- HF-modified H-Si(110) (originally one H on each top Si, 4.8 HF/nm² added), recoil ejection of H from the surface, H bonded to 1 surface Si atom and 0.05 Å lower than the highest atom, initial velocity along the outward normal, 1.25 nm² supercell, T = 0 K: r2SCAN molecular dynamics (remark: this method missed its lab check on differences between elements' cohesive energies) minimum recoil kinetic energy needed to escape the surface 4.22 eV, threshold recoil energy divided by the unrelaxed removal energy 1.11
- a-HfO$_{2}$ with OH at 6.7 per 100 Å², recoil ejection of Hf(OH) from the surface, Hf(OH) launched as a whole along the outward normal, its Hf having 5 bonds to surface O and lying 3.64 Å below the outermost atom, 1.19 nm² surface cell, T = 0 K: r2SCAN molecular dynamics (remark: not checked against measurements; it probably comes clear as an ion, and the cost of making it neutral is counted; may be off, as the trajectory didn't conserve energy well; it passes close to another atom; a learned potential made the glass; the threshold for a recoil of one of its atoms alone could be quite different) threshold energy for recoil ejection of Hf in the form of HfO(OH)$_{3}$ 21.2 eV